Calculated properties

With r2SCAN meta-GGA, we obtain for LaMnCoC2 (I-4m2) a zz component of the C electric-field-gradient tensor in its principal axis system of -0.86 ×10²¹ V/m² and a quadrupole asymmetry parameter for carbon of 0.15.

With r2SCAN+U+rVV10, we obtain for KSrCoBr5 (No. 15) an average Bader charge of K of 0.87 e, an average Bader charge of Sr of 1.59 e, an average Bader charge of Co of 1.11 e and an average Bader charge of Br of -0.71 e.

Calculations on CaEu3V4O12 (Pm) with r2SCAN+U yield a volume per atom of 11.3 Å³ per atom.

With r2SCAN meta-GGA, we obtain for Au7Ga2 (P-62m) an average Bader charge of Au of -0.21 e and an average Bader charge of Ga of 0.73 e.